{"compound": "bare TiN(100) versus amorphous Si3N4 with 4.3 NH2 and 4.3 NH per nm²", "system": "initial uptake of tricarbonyl(trimethylenemethane)ruthenium after the inhibitor hexanethiol (100 Pa; a full layer wherever it stays), precursor at 10 Pa", "method": "transition-state theory on rev-vdW-DF2//r2SCAN+rVV10 (no better than guessing on published processes)", "remark": "this method missed its lab check on sticking probabilities; first steps on ideal surfaces, not a film's selectivity; one patch of a glass that a learned potential made; the limits are for a further step that takes 1 s or no time; the slab has a lower form; this approach missed its lab check on selectivity; uptake on Si3N4 is rough; uptake on TiN(100) may be too low", "lower end of the estimated range of log10 of the TiN(100) versus Si3N4 uptake-rate ratio at 150 °C": -76.5, "lower end of the estimated range of log10 of the TiN(100) versus Si3N4 uptake-rate ratio at 250 °C": -62.3, "lower end of the estimated range of log10 of the TiN(100) versus Si3N4 uptake-rate ratio at 350 °C": -52.6, "upper-bound log10 uptake-rate ratio TiN(100)/Si3N4 at 150 °C": -71.3, "upper-bound log10 uptake-rate ratio TiN(100)/Si3N4 at 250 °C": -56.7, "upper-bound log10 uptake-rate ratio TiN(100)/Si3N4 at 350 °C": -48.0}